Task: estimate the transition-state theory on r2SCAN+rVV10 with PBEsol's prefactor result for a single Ir adatom at a close-packed step of V(110) (remark: this method missed its lab check on barriers; the program warned about an electronic state).
Answer: hopping rate per path along the step edge, at its foot, at 25 °C 1800 s⁻¹, hopping rate per path along the step edge, at its foot, at 100 °C 110000 s⁻¹, hopping rate per path along the step edge, at its foot, at 250 °C 1.3e+07 s⁻¹ and hopping rate per path along the step edge, at its foot, at 400 °C 1.9e+08 s⁻¹